Relaxed structures from a DFT study of Zn on Al's site at the 1/2⟨110⟩ 60° dislocation in Al (Fm-3m)

They can include metastable forms and reference structures, such as a clean host or a free molecule. Learned potentials proposed many of the starting structures, and made any amorphous part.

The defect in the dipole's cell (Al629Zn), relaxed in PBEsol with the first 426 atoms held:
630
Lattice="43.3893 0 -0.7098 1.2841 27.7781 0.7352 0 0 8.5178" pbc="T T T"
Al 25.912 0.876 -0.267
Al 20.826 1.059 -0.305
Al 42.283 10.453 -0.291
Al 27.617 3.15 -0.191
Al 22.583 3.271 -0.233
Al 24.313 5.518 -0.17
Al 40.767 8.048 -0.192
Al 32.639 3.179 -0.118
Al 37.671 3.33 -0.068
Al 29.294 5.449 -0.14
Al 34.268 5.519 -0.109
Al 39.254 5.678 -0.104
Al 26.018 7.792 -0.125
Al 30.944 7.769 -0.119
Al 21.109 7.94 -0.125
Al 35.867 7.873 -0.133
Al 22.811 10.21 -0.08
Al 41.154 1.187 -0.003
Al 42.734 3.523 -0.03
Al 24.48 12.485 -0.044
Al 2.209 8.272 0.344
Al 3.698 10.674 0.251
Al 23.665 24.211 0.286
Al 0.896 5.864 0.652
Al 2.873 1.386 0.794
Al 4.491 3.717 0.83
Al 44.328 24.488 0.819
Al 8.019 1.49 0.991
Al 23.372 0.953 1.127
Al 18.273 1.177 1.109
Al 13.153 1.408 1.09
Al 9.747 3.768 1.118
Al 6.125 5.994 1.135
Al 25.104 3.194 1.203
Al 20.053 3.373 1.179
Al 14.944 3.61 1.175
Al 21.814 5.596 1.242
Al 43.195 8.152 1.166
Al 30.129 3.143 1.265
Al 35.153 3.246 1.332
Al 26.805 5.466 1.262
Al 31.78 5.468 1.298
Al 36.758 5.592 1.316
Al 16.768 5.804 1.251
Al 41.759 5.77 1.322
Al 11.492 6.012 1.274
Al 28.48 7.762 1.299
Al 33.406 7.808 1.298
Al 23.559 7.853 1.292
Al 18.676 8.045 1.302
Al 38.322 7.954 1.264
Al 13.914 8.303 1.338
Al 25.244 10.131 1.331
Al 40.196 3.424 1.367
Al 9.278 8.399 1.398
Al 20.391 10.314 1.353
Al 15.6 10.571 1.396
Al 22.07 12.585 1.393
Al 17.28 12.84 1.433
Al 10.841 10.766 1.463
Al 12.485 13.056 1.479
Al 18.94 15.113 1.468
Al 14.131 15.335 1.505
Al 9.285 15.421 1.545
Al 20.624 17.385 1.509
Al 15.8 17.611 1.541
Al 2.543 26.828 1.519
Al 4.59 8.361 1.597
Al 6.091 10.733 1.584
Al 7.673 13.087 1.55
Al 4.438 15.35 1.617
Al 6.042 17.709 1.586
Al 10.927 17.733 1.557
Al 22.338 19.655 1.564
Al 2.744 19.945 1.594
Al 17.502 19.881 1.586
Al 12.593 20.028 1.586
Al 7.667 20.05 1.58
Al 19.306 22.127 1.638
Al 4.342 22.299 1.57
Al 14.298 22.302 1.631
Al 9.317 22.37 1.6
Al 5.97 24.639 1.578
Al 7.621 26.969 1.622
Al 2.851 12.971 1.67
Al 21.102 24.333 1.704
Al 16.026 24.549 1.694
Al 10.992 24.67 1.651
Al 12.698 26.944 1.728
Al 1.298 10.569 1.763
Al 22.895 26.523 1.777
Al 17.784 26.762 1.766
Al 1.9 3.621 2.147
Al 0.314 1.288 2.159
Al 3.465 5.945 2.217
Al 43.389 26.731 2.198
Al 5.437 1.463 2.298
Al 7.12 3.751 2.441
Al 43.83 12.869 2.449
Al 20.826 1.059 2.534
Al 15.714 1.298 2.523
Al 10.59 1.477 2.476
Al 42.283 10.453 2.548
Al 25.912 0.876 2.572
Al 27.617 3.15 2.649
Al 22.583 3.271 2.606
Al 17.508 3.488 2.596
Al 12.357 3.721 2.583
Al 40.767 8.048 2.648
Al 32.639 3.179 2.722
Al 29.294 5.449 2.7
Al 24.312 5.518 2.669
Al 34.268 5.519 2.73
Al 19.304 5.694 2.663
Al 39.254 5.678 2.736
Al 14.176 5.92 2.684
Al 8.78 6.023 2.666
Al 26.018 7.792 2.714
Al 30.943 7.769 2.72
Al 21.109 7.94 2.714
Al 35.867 7.873 2.706
Al 16.274 8.166 2.736
Al 41.154 1.187 2.837
Al 37.671 3.33 2.771
Al 42.734 3.523 2.809
Al 11.592 8.408 2.785
Al 22.811 10.21 2.76
Al 17.988 10.436 2.791
Al 13.221 10.698 2.846
Al 24.48 12.485 2.796
Al 19.672 12.708 2.832
Al 6.946 8.365 2.88
Al 8.466 10.761 2.934
Al 14.886 12.964 2.875
Al 10.078 13.096 2.929
Al 21.332 14.981 2.868
Al 16.541 15.235 2.907
Al 11.711 15.399 2.942
Al 18.22 17.507 2.947
Al 5.264 13.044 3.023
Al 6.861 15.402 2.995
Al 3.602 17.651 3.031
Al 8.484 17.739 2.988
Al 13.367 17.689 2.969
Al 19.935 19.776 2.998
Al 5.204 20.01 3.003
Al 15.051 19.967 3.008
Al 10.131 20.057 3.002
Al 1.852 22.226 2.984
Al 6.83 22.35 3.002
Al 11.806 22.353 3.037
Al 3.457 24.572 2.968
Al 8.481 24.676 3.034
Al 5.082 26.911 2.983
Al 3.698 10.674 3.091
Al 2.017 15.271 3.087
Al 21.842 22.017 3.05
Al 16.796 22.224 3.058
Al 23.665 24.211 3.125
Al 18.557 24.448 3.121
Al 13.506 24.626 3.097
Al 10.161 26.978 3.105
Al 2.209 8.272 3.184
Al 20.337 26.644 3.191
Al 15.237 26.868 3.173
Al 0.896 5.864 3.491
Al 2.873 1.386 3.633
Al 4.491 3.717 3.669
Al 44.328 24.488 3.658
Al 8.019 1.49 3.83
Al 18.273 1.177 3.948
Al 13.153 1.408 3.929
Al 23.372 0.953 3.966
Al 25.104 3.194 4.042
Al 20.053 3.373 4.018
Al 14.944 3.61 4.014
Al 9.747 3.768 3.958
Al 6.125 5.994 3.974
Al 43.195 8.152 4.005
Al 30.129 3.143 4.105
Al 26.805 5.466 4.102
Al 31.78 5.468 4.137
Al 21.814 5.596 4.082
Al 16.768 5.804 4.09
Al 11.492 6.012 4.114
Al 28.48 7.762 4.138
Al 33.406 7.808 4.137
Al 23.559 7.853 4.131
Al 18.676 8.045 4.142
Al 38.322 7.954 4.104
Al 35.153 3.246 4.171
Al 40.196 3.424 4.206
Al 36.758 5.592 4.155
Al 41.759 5.77 4.161
Al 13.914 8.303 4.177
Al 9.278 8.399 4.238
Al 25.244 10.131 4.17
Al 20.391 10.314 4.192
Al 15.6 10.571 4.235
Al 22.07 12.585 4.233
Al 10.841 10.766 4.302
Al 17.28 12.84 4.272
Al 12.485 13.056 4.318
Al 18.94 15.113 4.308
Al 14.131 15.335 4.344
Al 20.624 17.385 4.349
Al 4.59 8.361 4.436
Al 6.091 10.733 4.423
Al 7.673 13.087 4.389
Al 9.285 15.421 4.384
Al 15.8 17.611 4.38
Al 6.042 17.709 4.425
Al 10.927 17.733 4.397
Al 22.338 19.655 4.403
Al 2.744 19.945 4.433
Al 17.502 19.881 4.426
Al 12.593 20.028 4.425
Al 7.667 20.05 4.419
Al 4.342 22.299 4.409
Al 9.317 22.37 4.44
Al 5.97 24.639 4.417
Al 2.543 26.828 4.358
Al 2.851 12.971 4.509
Al 4.438 15.35 4.456
Al 19.306 22.127 4.477
Al 14.298 22.302 4.47
Al 21.102 24.333 4.543
Al 16.026 24.549 4.533
Al 10.992 24.67 4.49
Al 7.621 26.969 4.461
Al 1.298 10.569 4.602
Al 22.895 26.523 4.617
Al 17.784 26.762 4.605
Al 12.698 26.944 4.567
Al 0.314 1.288 4.998
Al 1.9 3.621 4.986
Al 43.389 26.731 5.037
Al 5.437 1.463 5.137
Al 3.465 5.945 5.056
Al 10.59 1.477 5.316
Al 7.12 3.751 5.281
Al 43.83 12.869 5.289
Al 25.912 0.876 5.411
Al 20.826 1.059 5.374
Al 15.714 1.298 5.362
Al 22.583 3.271 5.445
Al 17.508 3.488 5.436
Al 12.357 3.721 5.422
Al 42.283 10.453 5.387
Al 27.617 3.15 5.488
Al 29.294 5.449 5.539
Al 24.312 5.518 5.508
Al 19.304 5.694 5.502
Al 14.176 5.92 5.523
Al 8.78 6.023 5.506
Al 35.867 7.873 5.545
Al 40.767 8.048 5.487
Al 32.639 3.179 5.561
Al 37.671 3.33 5.61
Al 42.734 3.523 5.648
Al 34.268 5.519 5.57
Al 39.254 5.678 5.575
Al 26.018 7.792 5.553
Al 30.944 7.769 5.56
Al 21.109 7.94 5.553
Al 16.274 8.166 5.576
Al 11.592 8.408 5.624
Al 22.811 10.21 5.599
Al 17.988 10.436 5.63
Al 24.48 12.485 5.635
Al 41.154 1.187 5.676
Al 6.946 8.365 5.72
Al 13.221 10.698 5.685
Al 19.672 12.708 5.671
Al 14.886 12.964 5.714
Al 21.332 14.981 5.707
Al 16.541 15.235 5.746
Al 8.466 10.761 5.773
Al 10.078 13.096 5.768
Al 6.861 15.402 5.835
Al 11.711 15.399 5.781
Al 18.22 17.507 5.787
Al 8.484 17.739 5.827
Al 13.367 17.689 5.809
Al 19.935 19.776 5.837
Al 5.204 20.01 5.842
Al 15.051 19.967 5.847
Al 10.131 20.057 5.841
Al 1.852 22.226 5.823
Al 6.83 22.35 5.841
Al 3.457 24.572 5.807
Al 5.082 26.911 5.823
Al 3.698 10.674 5.93
Al 5.264 13.044 5.863
Al 2.017 15.271 5.926
Al 3.602 17.651 5.871
Al 21.842 22.017 5.889
Al 16.796 22.224 5.897
Al 11.806 22.353 5.877
Al 13.506 24.626 5.936
Al 8.481 24.676 5.873
Al 10.161 26.978 5.945
Al 2.209 8.272 6.023
Al 23.665 24.211 5.965
Al 18.557 24.448 5.96
Al 20.337 26.644 6.031
Al 15.237 26.868 6.012
Al 0.896 5.864 6.33
Al 2.873 1.386 6.472
Al 4.491 3.717 6.508
Al 44.328 24.488 6.497
Al 8.019 1.49 6.669
Al 23.372 0.953 6.806
Al 18.273 1.177 6.787
Al 13.153 1.408 6.769
Al 9.747 3.768 6.797
Al 6.125 5.994 6.814
Al 43.195 8.152 6.845
Al 30.129 3.143 6.944
Al 25.104 3.194 6.882
Al 20.053 3.373 6.858
Al 14.944 3.61 6.853
Al 26.805 5.466 6.941
Al 21.814 5.596 6.921
Al 16.768 5.804 6.929
Al 38.322 7.954 6.943
Al 35.153 3.246 7.01
Al 40.196 3.424 7.046
Al 31.78 5.468 6.976
Al 36.758 5.592 6.995
Al 41.759 5.77 7
Al 11.493 6.012 6.953
Al 28.48 7.762 6.977
Al 33.406 7.808 6.976
Al 23.559 7.853 6.971
Al 18.676 8.045 6.981
Al 13.914 8.303 7.016
Al 25.244 10.131 7.01
Al 20.391 10.314 7.032
Al 9.278 8.399 7.077
Al 15.6 10.571 7.074
Al 10.841 10.766 7.142
Al 22.07 12.585 7.072
Al 17.28 12.84 7.112
Al 18.94 15.113 7.147
Al 7.673 13.087 7.228
Al 12.485 13.056 7.157
Al 14.131 15.335 7.183
Al 9.285 15.421 7.223
Al 20.624 17.385 7.188
Al 15.8 17.611 7.219
Al 10.927 17.733 7.236
Al 22.338 19.655 7.243
Al 4.342 22.299 7.248
Al 2.543 26.828 7.197
Al 4.59 8.361 7.275
Al 6.091 10.733 7.262
Al 2.851 12.971 7.348
Al 4.438 15.35 7.295
Al 6.042 17.709 7.265
Al 2.744 19.945 7.273
Al 17.502 19.881 7.265
Al 12.593 20.028 7.264
Al 7.667 20.05 7.258
Al 19.306 22.127 7.316
Al 14.298 22.302 7.31
Al 9.317 22.37 7.279
Al 5.97 24.639 7.256
Al 10.992 24.67 7.33
Al 7.621 26.969 7.301
Al 1.298 10.569 7.442
Al 21.102 24.333 7.382
Al 16.026 24.549 7.372
Al 17.784 26.762 7.445
Al 12.698 26.944 7.406
Al 22.895 26.523 7.456
Al 0.314 1.288 7.838
Al 1.9 3.621 7.826
Al 3.465 5.945 7.895
Al 43.389 26.731 7.876
Al 5.437 1.463 7.977
Al 7.12 3.751 8.12
Al 43.83 12.869 8.128
Al 15.714 1.298 8.202
Al 10.59 1.477 8.155
Al 17.508 3.488 8.275
Al 12.357 3.721 8.262
Al 19.304 5.694 8.341
Al 8.78 6.023 8.345
Al 14.176 5.92 8.362
Al 16.274 8.166 8.415
Al 11.592 8.408 8.464
Al 17.988 10.436 8.47
Al 13.221 10.698 8.524
Al 19.672 12.708 8.511
Al 21.332 14.981 8.546
Al 6.946 8.365 8.559
Al 8.466 10.761 8.613
Al 14.886 12.964 8.553
Al 10.078 13.096 8.607
Al 16.541 15.235 8.586
Al 11.711 15.399 8.621
Al 18.22 17.507 8.626
Al 13.367 17.689 8.648
Al 3.457 24.572 8.647
Al 5.264 13.044 8.702
Al 6.861 15.402 8.674
Al 3.602 17.651 8.71
Al 8.484 17.739 8.667
Al 19.935 19.776 8.677
Al 5.204 20.01 8.681
Al 15.051 19.967 8.687
Al 10.131 20.057 8.68
Al 21.842 22.017 8.728
Al 1.852 22.226 8.663
Al 16.796 22.224 8.737
Al 6.83 22.35 8.681
Al 11.806 22.353 8.716
Al 8.481 24.676 8.713
Al 5.082 26.911 8.662
Al 2.017 15.271 8.766
Al 18.557 24.448 8.8
Al 13.506 24.626 8.776
Al 10.161 26.978 8.784
Al 20.337 26.644 8.87
Al 15.237 26.868 8.852
Al 39.01 12.648 -0.266
Al 30.991 0.847 -0.155
Al 37.443 10.248 -0.188
Al 34.175 12.467 -0.16
Al 36.065 0.988 -0.054
Al 27.685 10.087 -0.097
Al 32.57 10.109 -0.127
Al 29.327 12.399 -0.086
Al 30.941 14.732 -0.093
Al 26.128 14.765 -0.019
Al 29.341 19.421 0.058
Al 27.11 21.809 0.185
Al 32.49 21.801 0.311
Al 28.859 24.051 0.342
Al 25.456 26.413 0.371
Al 30.591 26.326 0.472
Al 34.121 24.074 0.665
Al 35.732 26.426 0.68
Al 37.715 21.952 0.831
Al 39.266 24.294 0.789
Al 40.844 26.63 0.756
Al 41.229 19.771 0.94
Al 42.747 22.14 0.857
Al 42.991 15.172 1.012
Al 39.715 17.369 1.036
Al 41.421 12.758 1.094
Al 38.171 14.952 1.135
Al 36.356 19.563 1.079
Al 28.45 0.841 1.196
Al 39.868 10.345 1.186
Al 36.595 12.547 1.209
Al 34.911 17.147 1.197
Al 33.527 0.905 1.323
Al 30.128 10.08 1.311
Al 35.009 10.167 1.267
Al 31.752 12.417 1.303
Al 33.35 14.774 1.271
Al 38.61 1.087 1.394
Al 26.901 12.421 1.357
Al 28.535 14.724 1.37
Al 23.726 14.857 1.426
Al 30.149 17.057 1.361
Al 31.666 19.447 1.414
Al 25.392 17.123 1.453
Al 27.024 19.411 1.513
Al 1.168 17.57 1.646
Al 29.825 21.794 1.63
Al 24.431 21.901 1.617
Al 26.25 24.1 1.717
Al 28.019 26.343 1.823
Al 31.487 24.063 1.858
Al 33.176 26.346 2.017
Al 38.297 26.531 2.148
Al 35.179 21.878 2.165
Al 36.717 24.202 2.173
Al 41.804 24.394 2.226
Al 43.676 19.864 2.326
Al 40.243 22.048 2.274
Al 42.131 17.475 2.4
Al 38.788 19.67 2.409
Al 40.58 15.063 2.49
Al 37.309 17.257 2.521
Al 39.01 12.648 2.573
Al 35.762 14.848 2.623
Al 30.991 0.846 2.684
Al 27.685 10.087 2.743
Al 32.57 10.109 2.713
Al 37.443 10.248 2.651
Al 34.175 12.468 2.68
Al 30.941 14.733 2.747
Al 32.522 17.087 2.71
Al 34.016 19.458 2.676
Al 36.066 0.99 2.785
Al 29.327 12.398 2.754
Al 26.128 14.765 2.821
Al 27.773 17.054 2.835
Al 23.013 17.251 2.904
Al 29.337 19.419 2.9
Al 24.701 19.519 2.963
Al 27.111 21.807 3.024
Al 32.487 21.819 3.144
Al 28.859 24.05 3.181
Al 25.457 26.413 3.21
Al 30.591 26.327 3.31
Al 34.121 24.091 3.509
Al 35.735 26.429 3.52
Al 39.269 24.297 3.63
Al 40.846 26.631 3.596
Al 37.726 21.957 3.675
Al 42.746 22.14 3.696
Al 41.226 19.771 3.777
Al 41.421 12.758 3.933
Al 42.991 15.172 3.851
Al 39.715 17.368 3.873
Al 36.393 19.554 3.931
Al 28.45 0.841 4.036
Al 39.868 10.346 4.025
Al 36.595 12.547 4.048
Al 38.172 14.952 3.972
Al 34.914 17.15 4.037
Al 35.01 10.168 4.106
Al 31.752 12.418 4.142
Al 33.351 14.776 4.11
Al 33.527 0.905 4.162
Al 38.61 1.087 4.233
Al 30.128 10.08 4.151
Al 26.901 12.421 4.197
Al 28.536 14.725 4.209
Al 30.148 17.061 4.202
Al 23.726 14.857 4.265
Al 25.393 17.124 4.293
Al 31.669 19.458 4.261
Al 27.027 19.412 4.356
Al 1.167 17.57 4.486
Al 29.826 21.795 4.469
Al 24.431 21.901 4.456
Al 26.251 24.101 4.556
Al 31.484 24.067 4.697
Al 28.02 26.343 4.663
Al 33.175 26.348 4.859
Al 35.172 21.869 4.995
Al 36.716 24.2 5.014
Al 38.296 26.531 4.988
Al 40.244 22.048 5.116
Al 41.804 24.394 5.066
Al 42.13 17.475 5.239
Al 43.675 19.864 5.164
Al 40.58 15.064 5.33
Al 38.801 19.667 5.254
Al 39.01 12.649 5.412
Al 37.314 17.248 5.362
Al 30.99 0.846 5.524
Al 37.443 10.248 5.49
Al 34.175 12.468 5.519
Al 35.763 14.847 5.462
Al 32.523 17.087 5.548
Al 34.022 19.455 5.536
Al 36.066 0.989 5.625
Al 27.685 10.087 5.582
Al 32.57 10.109 5.552
Al 29.327 12.399 5.593
Al 30.941 14.734 5.586
Al 26.128 14.765 5.659
Al 27.775 17.054 5.675
Al 23.012 17.251 5.744
Al 29.345 19.421 5.746
Al 24.7 19.518 5.801
Al 27.111 21.809 5.864
Al 32.479 21.829 5.983
Al 28.857 24.052 6.021
Al 25.456 26.414 6.05
Al 30.591 26.325 6.151
Al 34.128 24.086 6.35
Al 35.736 26.43 6.36
Al 40.844 26.63 6.435
Al 37.717 21.95 6.514
Al 42.747 22.14 6.536
Al 39.266 24.295 6.47
Al 41.229 19.77 6.619
Al 42.991 15.172 6.69
Al 39.715 17.368 6.716
Al 41.421 12.758 6.773
Al 38.171 14.951 6.814
Al 36.4 19.537 6.771
Al 28.45 0.841 6.875
Al 35.009 10.166 6.945
Al 39.869 10.346 6.865
Al 36.595 12.546 6.888
Al 33.35 14.775 6.95
Al 34.915 17.143 6.877
Al 33.527 0.906 7.002
Al 30.128 10.08 6.99
Al 26.902 12.421 7.036
Al 31.752 12.417 6.98
Al 28.536 14.726 7.048
Al 30.154 17.065 7.042
Al 38.608 1.085 7.072
Al 23.726 14.857 7.104
Al 25.392 17.123 7.132
Al 31.696 19.465 7.111
Al 27.024 19.412 7.193
Al 1.167 17.571 7.325
Al 29.828 21.797 7.31
Al 24.431 21.901 7.295
Al 26.25 24.101 7.395
Al 31.49 24.063 7.541
Al 28.019 26.343 7.502
Al 33.176 26.348 7.698
Al 35.146 21.817 7.835
Al 38.29 26.525 7.828
Al 36.699 24.185 7.852
Al 41.805 24.394 7.905
Al 43.677 19.863 8.004
Al 40.242 22.048 7.954
Al 42.13 17.475 8.079
Al 38.794 19.668 8.097
Al 40.579 15.064 8.17
Al 37.311 17.252 8.207
Al 35.761 14.848 8.302
Al 32.527 17.088 8.387
Zn 34.017 19.412 8.361
Al 27.774 17.054 8.513
Al 23.012 17.25 8.583
Al 24.7 19.518 8.641
